{"formula": "amorphous In-Ga-Zn oxide (In:Ga:Zn = 5:1:6)", "case": "In atom (bonded to 5 O; 2.68 Å from the defect) at interstitial H (charge +1; as a hydroxyl; nearest metals Zn at 2.5 Å, Zn at 2.6 Å, In at 2.7 Å, In at 3.0 Å and Zn at 3.3 Å)", "xc": "r²SCAN", "remark": "such values missed their lab check, which had only other elements; a learned potential made the glass", "¹¹⁵In quadrupolar coupling constant C_Q [MHz]": 313, "asymmetry ηQ of the quadrupole coupling tensor": 0.17}
{"formula": "acetylacetone (enol) adsorbed on bare Si(100), with buckled dimers (p(2×2))", "case": "coverage 0.85 per nm², reacted: split into C5H7O (on Si) and OH (on Si), 1 C-O bond opened", "xc": "r²SCAN+rVV10", "remark": "this method missed its lab check; other products may be lower", "adsorption energy of the reacted state relative to the gas-phase molecule (negative if exothermic) [eV]": -3.58}
{"formula": "VCl3 + O⁺ + 2e⁻ channel in the electron ionization of gas-phase VOCl3", "xc": "r²SCAN-D4//ωB97X-D3(BJ)", "remark": "not checked against measurements", "thermodynamic threshold (T = 0 K) [eV]": 19.82}
{"formula": "amorphous Si3N4 with surface densities of 4.3 NH2 and 4.3 NH per nm²", "case": "reaction RuO4 → RuO4* (in which the surface's Si-N bond parts) at a full inhibitor layer of trichloro(propyl)silane (bound by Si(nPr)Cl3 + H* → SiC3H7Cl2* + HCl; 2.6 per nm²), less one molecule per cell,, 1.16 nm² surface unit cell", "xc": "r²SCAN+rVV10", "remark": "not checked against measurements; a structure isn't fully relaxed; from a constrained structure, not a true saddle; its edge-sharing tetrahedra may be unusually reactive; its electronic state is in doubt; one patch of a glass that a learned potential made; the slab has a lower form", "energy of the transition state with respect to the separated reactants [eV]": 2.93, "activation barrier from the adsorbed state [eV]": 3.54, "ETS(inhibited) − ETS(uninhibited), each at its best site [eV]": 2.53}
{"formula": "Hf–Hf pair (neutral atoms, isolated)", "case": "for the lowest-energy unrestricted determinant found", "xc": "scalar-relativistic r²SCAN", "number of unpaired electrons (nα − nβ) at r = 0.4 Å": 0.00, "number of unpaired electrons (nα − nβ) at r = 0.5 Å": 0.00, "number of unpaired electrons (nα − nβ) at r = 0.7 Å": 0.00, "number of unpaired electrons (nα − nβ) at r = 0.8 Å": 2, "number of unpaired electrons (nα − nβ) at r = 0.9 Å": 2, "number of unpaired electrons (nα − nβ) at r = 1 Å": 2}
{"formula": "diamond-cubic Ge", "sg": "Fd-3m", "case": "Cr on Ge's site, net spin 2 μB at charge 0 and 3 μB at charge -1", "xc": "DD-r²SCAN + one-dimensional multiphonon theory with HSE06 coupling", "remark": "may be a broken-symmetry spin state; the carrier changes its orbital on the way; from an extrapolated curve; other routes probably dominate; such values missed their lab check badly, and real capture can be far faster", "σn(T = 300 K) for direct multiphonon capture of an electron at a defect of charge 0 [cm²]": 3.7e-17}
{"formula": "non-crystalline In–Ga–Zn oxide with [In]:[Ga]:[Zn] = 2:1:2", "case": "O atom (bonded to 1 In and 3 Zn; 3.22 Å from the defect) at an O vacancy (charge 0; the missing O was bonded to 2 In and 2 Zn; nearest metals Zn at 1.6 Å, Zn at 1.7 Å, In at 1.9 Å, In at 2.6 Å and Ga at 3.4 Å)", "xc": "r²SCAN", "remark": "such values missed their lab check; a learned potential made the glass", "¹⁷O quadrupolar coupling constant C_Q [MHz]": 1.52, "asymmetry ηQ of the quadrupole coupling tensor": 0.59}
{"formula": "a Si dangling bond (backed by two O and one Si) near the interface of SiO2 on Si(110)", "case": "1.4 Å into the amorphous SiO2 from interface 1, total charge 0, reaction: Si-H + H2O → Si-OH + H2", "xc": "r²SCAN", "remark": "one path at one site in one model; the products have a lower arrangement; only H's modes are counted; not checked against measurements", "change in forward barrier height due to zero-point energy, for hydrogen [eV]": -0.165, "ΔZPE of the forward barrier for D [eV]": -0.117, "zero-point vibrational energy correction to the reverse activation barrier, ordinary hydrogen (¹H) [eV]": -0.013, "zero-point energy correction to the reverse barrier for deuterium [eV]": -0.009, "ΔZPE of reaction for H [eV]": -0.152, "zero-point vibrational energy (ZPVE) correction to the energy of reaction, deuterium case [eV]": -0.108}
{"formula": "P21/c monoclinic phase of HfO2 with Al dopants at 12.5% of cation sites and charge-neutralizing O vacancies at 3.12% of sites", "case": "on a (001) polar-phase template at -2% epitaxial strain, in its own energetically favored orientation, one Hf28Al4O62 quasirandom configuration", "xc": "HSE06 on r²SCAN+rVV10 geometries", "remark": "not checked against measurements", "calculated electronic band gap (counting any defect levels) [eV]": 5.59}
{"formula": "one H2 molecule on free-standing graphene with a single C vacancy", "case": "dissociated and chemisorbed", "xc": "rev-vdW-DF2 on r²SCAN+rVV10 geometries", "remark": "one such state, which may not be the lowest", "total magnetic moment [Bohr magnetons]": 2}
{"formula": "O vacancy with 2 added H atoms near the amorphous Al2O3/amorphous InGa3Zn2O8 interface", "case": "distance from interface 2 into the amorphous Al2O3: 0.4 Å", "xc": "HSE", "remark": "one site in one model; one charge is only metastable; includes a wider rearrangement of the stack; this method missed its lab check", "defect level (+2/+1) above EV of a-InGa3Zn2O8 [eV]": 5.81, "defect level (+2/0) above EV of a-InGa3Zn2O8 [eV]": 3.50}
{"formula": "N impurity replacing O at the 180° DW on (100) in the polar o-phase (Pca2_1) of Hf0.5Zr0.5O2", "case": "wall retaining the tetragonal pattern and polar-layer alignment, layer-by-layer cation order along [001], q = -1, defect at reduced coordinates (0.25, 0.25, 0.25) of the nonpolar parent structure, 4-fold oxygen site, 51 Å² of wall per defect", "xc": "LDA on r²SCAN+rVV10 geometries", "remark": "not checked against measurements; uncorrected for its images' field, which can attract the wall", "absolute domain-to-domain energy difference of the defect [eV]": 0.017}